Simulation summary

Crystal; Symmetry; System; Functional; Remark; Formation enthalpy [eV]
orthorhombic ordered In₀.₂₅Al₀.₇₅N; #38; Vac_Al⁰ defect (site 2 of 2), 32-atom cell, chemical potentials of the pure elements; r2SCAN meta-GGA; -; 8.79
cubic PdPt₆Mg; #225; Hᵢ⁰ defect, 32-atom cell, chemical potentials of the pure elements; PET-OMat-S (machine-learned potential); -; 0.40
triclinic Pd₄TiHf₂As₄; #1; Hf_As⁰ defect (next to 2 Hf, 4 Pd and 2 Ti), 33-atom cell, chemical potentials of the pure elements; r2SCAN meta-GGA; -; 0.96
hexagonal Al₅GaSrBa₄; #187; Vac_Ga⁰ defect, 44-atom cell, chemical potentials of the pure elements; r2SCAN+SOC; doubtful: it includes the strain energy of another functional's geometry; 0.80
Ba3Ti2O6; I4/mmm; neutral Ti vacancy, 44-atom cell, from the pure elements; r2SCAN meta-GGA; -; 1.94
hexagonal CoPdGe; #189; Co_Ge⁰ defect (next to 3 Co, 2 Ge and 6 Pd), 27-atom cell, chemical potentials of the pure elements; r2SCAN+rVV10; "not the ground state; doubtful: it includes the strain energy of another functional's geometry"; 1.17
cubic GaCoRuSi; #216; Ga_Si⁰ defect, 32-atom cell, chemical potentials of the pure elements; HSE06 hybrid DFT; doubtful: it includes the strain energy of another functional's geometry; -0.31
monoclinic ordered In₀.₆₂₅Al₀.₃₇₅As; #6; Vac_In⁰ defect (site 2 of 5), 32-atom cell, chemical potentials of the pure elements; PET-OMat-S (machine-learned potential); -; 3.00
monoclinic Pt₂ZrHfLa₂; #15; Pt_Hf⁰ defect, 24-atom cell, chemical potentials of the pure elements; DFT (PBEsol); -; -0.05
Hf3Zr3Ti2N8; Cm; neutral N interstitial, 48-atom cell, from the pure elements; r2SCAN+SOC; doubtful: it includes the strain energy of another functional's geometry; 2.81
monoclinic Zn₃HgCdTe₅; #8; Vac_Te⁰ defect (site 2 of 5), 30-atom cell, chemical potentials of the pure elements; r2SCAN+D4; doubtful: the cell, or its vacuum, may be too small for this result; 1.95
CaIn6Ga; P4/mmm; neutral In vacancy (site 1 of 2), 32-atom cell, from the pure elements; DFT (PBEsol); -; 0.80
monoclinic Sn₃HfS₈; #6; Vac_S⁰ defect (site 4 of 8), 24-atom cell, chemical potentials of the pure elements; MACE-MPA-0+D3(BJ) (machine-learned potential); -; 1.90
tetragonal CuPd₄Ca₂As₃; #115; Vac_Pd⁰ defect (site 1 of 3), 30-atom cell, chemical potentials of the pure elements; HSE06 hybrid DFT; doubtful: it includes the strain energy of another functional's geometry; 1.44
rhombohedral Ga₄₀Mo₈Ge; #148; Vac_Ga⁰ defect (site 1 of 8), 49-atom cell, chemical potentials of the pure elements; r2SCAN meta-GGA; doubtful; 0.58
tetragonal GaAgAu₅; #123; Ga_Ag⁰ defect, 28-atom cell, chemical potentials of the pure elements; HSE06 hybrid DFT; doubtful: it includes the strain energy of another functional's geometry; -0.04
hexagonal Sn₃Zr₅S; #193; Vac_Sn⁰ defect, 36-atom cell, chemical potentials of the pure elements; HSE06 hybrid DFT; doubtful: it includes the strain energy of another functional's geometry; 4.03
triclinic AlBa₂SiP; #2; Vac_Ba⁰ defect (14-fold site), 30-atom cell, chemical potentials of the pure elements; GAM; doubtful: it includes the strain energy of another functional's geometry; 2.86
cubic Cr₅V₃; #229; Va_Cr⁰ defect (next to 2 Cr and 6 V), 32-atom simulation cell, Cr-rich chemical potentials; HSE06 hybrid DFT; doubtful: it includes the strain energy of another functional's geometry; 2.52
hexagonal CrV₅; #194; Va_V⁰ defect (12-fold site), 36-atom simulation cell, V-rich chemical potentials; DFT (PBEsol); -; 2.31
tetragonal GaNi₆W; #123; Vac_W⁰ defect, 32-atom cell, chemical potentials of the pure elements; DFT (PBEsol); -; 1.15
hexagonal Ga₄Co₂Zr₃; #174; Co_Ga⁰ defect (12-fold site), 27-atom cell, chemical potentials of the pure elements; MACE-MPA-0 (machine-learned potential); -; 1.22
Ir6CoNi; C2/m; neutral Ir vacancy (next to 1 Co, 8 Ir and 3 Ni), 32-atom cell, from the pure elements; SevenNet-l3i5 (machine-learned potential); -; 1.69
trigonal Ti₂NbSi₃C₆; #156; Vac_Si⁰ defect (site 2 of 3), 48-atom cell, chemical potentials of the pure elements; r2SCAN meta-GGA; -; 4.44